DFT results

With RPBE//rev-vdW-DF2, we obtain for Mo(321) with adsorbed OBO (remark: the same calculation in rev-vdW-DF2 missed its lab check) a reaction energy to form it from the gases H2O, BH3 and H2 of -3.90 eV.
Calculations on F2 adsorbed on amorphous Si3N4 with 4.3 NH2 and 4.3 NH per nm² (coverage 0.86 per nm², reacted: split into 2 × F (on Si), 1 F-F bond opened) with ωB97M-V//r2SCAN+rVV10 (remark: not checked against measurements; one small patch, and a learned potential made the glass; the surface is metastable, as it has a lower form) yield an energy of reactive adsorption from the gas phase, negative for exothermic adsorption of -5.65 eV.
With rev-vdW-DF2//r2SCAN+rVV10, we obtain for the reaction In(NMe2)2* + F* + Ga(NMe2)3(g) → In(NMe2)3* + GaF(NMe2)2(g) at a top In atom (originally bonded to 3 O and 3 F) on fluorinated bixbyite In2O3(111) with 3.4 F/nm² (surface area of 1.78 nm² per cell) (remark: not checked against measurements; a state may be metastable) an energy of reaction for ligand uptake of 0.66 eV.
With r2SCAN+rVV10, we obtain for a surface O atom (bonded to 2 Hf, and to Hf of the adsorbate; 0.7 Å below the adsorbate-free surface's top heavy atom; one of 2 alike) beside the adsorbed product of the step O-H* + O-HfI3* → (O)2HfI2* + HI (earlier: HfI4 binds at O-H and loses I as HI) on hydroxylated m-HfO2(-111) with terminal and bridging OH coverages of 2.3 and 2.3 nm⁻² (coverage 0.76 × 10¹⁴ cm⁻²) (remark: the product may have lower forms) a shortest O–Hf bond of 2.09 angstrom, a largest bonded O–Hf distance of 2.14 angstrom and a bond length between surface O and adsorbate Hf of 2.02 angstrom.